Calculated properties

rev-vdW-DF2 gives the reaction HI* → H* + I* on Rh(111) precovered with 3.0 CH2CHCH2 per nm² (1.01 nm² cell) (remark: this method missed its lab check on clean surfaces' barriers; an adsorbed state may be short-lived; the saddle is mainly another motion than the bond's breaking) an activation barrier from the adsorbed reactant of 0.12 eV.

rev-vdW-DF2 predicts that the elementary step CH3CH2I* → C2H5* + I* on Cl-covered Mo(110) with 8.9 preadsorbed Cl atoms per nm² (slab cell with a surface area of 1.12 nm²) (remark: this method missed its lab check on clean surfaces' barriers; the barrier may be too high, as the path starts above the reactants' lowest state; the saddle is mainly another motion than the bond's breaking) has an activation barrier from the adsorbed reactant of 1.46 eV and an energy of the transition state relative to the gas-phase reactant of 1.14 eV.

optB88-vdW//rev-vdW-DF2 gives H transfer from adsorbed N2H4 to the surface, leaving adsorbed NH2NH, on Ir(211) already bearing 1.6 MeCp ligands per square nanometer (slab cell with a surface area of 1.82 nm²) (remark: the same calculation in rev-vdW-DF2 missed its lab check on clean surfaces' barriers) an activation barrier from the adsorbed reactant of 0.60 eV and a reverse activation barrier from the separately adsorbed products of 1.25 eV.

RPBE//rev-vdW-DF2 gives adsorbed HCOOH → adsorbed CHOH + adsorbed O on Ru(10-15) bearing 1.2 adsorbed chd per nm² (1.69 nm² cell, chd: 1,3-cyclohexadiene) an activation barrier from the adsorbed reactant of 0.69 eV and a reverse activation barrier from the separately adsorbed products of 1.51 eV.